Simulation summary

- reaction Ru(Me-amd)2(CO)2* → Ru(Me-amd)2(CO)* + CO* on Ru(0001) precovered with 10.1 H per nm², 1.59 nm² cell, Me-amd: N,N'-dimethylacetamidinate: harmonic transition-state theory on rev-vdW-DF2 (remark: this method missed its lab check on clean surfaces' barriers; the search may have missed a lower arrangement of the layer; may be too fast, as any rise to the separated fragments isn't counted) 200 °C forward rate constant, log10(k/s⁻¹) 9.0, 300 °C forward rate constant, log10(k/s⁻¹) 9.5, 400 °C forward rate constant, log10(k/s⁻¹) 9.9
- 2×1-reconstructed Si(001) with all other surface sites terminated by H, reaction Si3H8(g) → Si3H7* + H* (dissociative adsorption) at the two atoms of one dimer (bare Si and bare Si), 2.36 nm² cell: transition-state theory on RPBE//r²SCAN+rVV10 (remark: r2SCAN+rVV10 missed its lab check on barriers) log10(r/s⁻¹) per free site from the gas at 1 Torr and 400 °C -3.5, log10(r/s⁻¹) per free site from the gas at 1 Torr and 600 °C -2.7, log10(r/s⁻¹) per free site from the gas at 1 Torr and 800 °C -2.1, log10(r/s⁻¹) per free site from the gas at 1 Torr and 1000 °C -1.7
- the gas-phase dissociative ionization e⁻ + TaFCl4 → TaCl4 + F⁺ + 2 e⁻: PBE0-D3(BJ)//ωB97X-D3(BJ) (remark: not checked against measurements) minimum energy thermochemically required for the reaction at 0 K 22.67 eV
- N-substituted 4H-SiC (P63mc, 2.78% of C atoms replaced, dopant density 1.3×10²¹ cm⁻³), periodic array of neutral dopants, site beside 4 Si (hexagonal), at the undoped r2SCAN lattice, site symmetry 3m, no spin-orbit coupling: r2SCAN meta-GGA (remark: not checked against measurements; another form is close in energy, and other methods may prefer it) free-electron density normalized to the dopant density (n/N_dop) 1
- amorphous phase of In-Ga-Zn-O with 2:1:1 cation stoichiometry, In atom (neighbours O at 2.05, 2.05, 2.15, 2.16 and 2.29 Å; nearest metal Zn at 2.98 Å; 5.14 Å from the defect) at an O vacancy (charge +1; the missing O was bonded to 2 In and 1 Ga; nearest metals Ga at 1.8 Å, In at 2.1 Å, In at 2.4 Å, In at 2.8 Å and Ga at 3.4 Å): HSE06 on r²SCAN geometries (remark: a learned potential made the glass; this form is never the stable one in HSE06) Ns↑ − Ns↓ in the atom's PAW sphere 0.002 electrons, p-projected spin density integrated over the atomic PAW sphere 0.002 electrons, l = 2 spin population in the atom's PAW augmentation sphere 0.000 electrons
- (Al,Si):HfO2, tetragonal P42/nmc, 6.25% Al plus 3.12% Si cation-site substitution with compensating vacancies on 1.56% of O sites, stress-free, one quasi-random Hf29Al2SiO63 cell: DFT-LDA (remark: the same calculation in r2SCAN+rVV10 missed its lab check; the tetragonal cell is distorted, and is tetragonal only on average) tr(ε^S)/3 (static, relative) 27.6, ε_min^S (static, smallest principal value) 18.6, intermediate principal clamped static permittivity ε^S 30.8, highest principal static relative permittivity at constant strain 33.4
- Sc + Sn system (two neutral atoms in free space), lowest electronic state found, relative to the separate atoms: scalar-relativistic LDA (remark: not checked against measurements) interatomic potential at 0.6 Å 1018.8 eV, interatomic potential at 0.7 Å 589.6 eV, interatomic potential at 0.8 Å 361.8 eV, interatomic potential at 0.9 Å 233.3 eV, interatomic potential at 1 Å 155.5 eV, interatomic potential at 1.1 Å 105.0 eV
- slab of GaN with SiO2-covered polar faces, N atom (bonded to 1 H at 1.01 Å and 3 Ga at 1.96 to 1.97 Å; bonded to the added H; 3.7 Å into the GaN from the interface at the Ga face (0001) of GaN) at interstitial H (charge +1; 4.7 Å into the GaN from the interface at the Ga face (0001) of GaN) in a stack: HSE06 ΔSCF (remark: atoms' shifts narrowly missed their lab check; one small model of the interface) N 1s core-level shift (CLS) referenced to the same atom in the defect-free cell 1.26 eV
- a-HfO2/a-In2O3 interface with a nearby oxygen vacancy, 2.6 Å into the amorphous In2O3 from interface 2, at a site bonded to 4 In, Fermi level at the VBM of amorphous In2O3, against O2 molecules: HISS (remark: one site in one model; not converged with the cell's size; a lower structure may be missing; not checked against measurements) defect formation energy in charge state +2 -4.29 eV
- amorphous phase of In-Ga-Zn-O with 1:4:1 cation stoichiometry, Ga atom (bonded to 6 O at 1.91 to 2.16 Å), defect-free, quenched sample 1: HSE06 on r²SCAN geometries (remark: such values missed their lab check; a learned potential made the glass) nuclear quadrupole coupling constant C_Q of ⁷¹Ga -9.5 MHz
- amorphous HfO2 with 6.7 OH per nm², reaction O-[C4H12NSi]* + Hf(OtBu)4 → O-Hf(OtBu)3* + [C4H12NSi]OtBu (Hf(OtBu)4 = tetrakis(tert-butoxo)hafnium) at a full inhibitor layer of bis(dimethylamino)dimethylsilane (bound by SiMe2(NMe2)2 + H* → SiC4H12N* + C2H7N; 1.7 per nm²), 1.19 nm² cell: optB88-vdW//r²SCAN+rVV10 (remark: not checked against measurements; from a constrained structure, not a true saddle; one patch of a glass that a learned potential made) transition-state energy referenced to the reactants at infinite separation 1.00 eV
- a-InGaZnO4 at a low density of 5.24 g/cm³, H atom (neighbours Zn at 1.60 Å (which has 3 O); nearest O at 2.71 and 2.73 Å) at interstitial H (charge -1; as H on metal; nearest metals Zn at 1.6 Å, Zn at 2.6 Å, Ga at 2.7 Å, Zn at 3.1 Å and In at 3.1 Å): r2SCAN meta-GGA (remark: such values missed their lab check, which had only other elements; a learned potential made the glass; usually not the lowest form at this charge) electric quadrupole coupling constant C_Q of the ²H nucleus 0.056 MHz, EFG asymmetry parameter η 0.04